First-principles data

Ti5Si3 (P63/mcm), dissolved Sb, rich limits set by the pure elements or spontaneous vacancies, ignoring other compounds
functional: r²SCAN
remark: this method missed its lab check; this route is in doubt
equilibrium activation energy Q for diffusion via Ti vacancies in the Ti-rich limit, measured from its lowest-energy site: 8.95 eV
equilibrium activation energy Q for diffusion via Ti vacancies in the Si-rich limit, measured from its lowest-energy site: 4.51 eV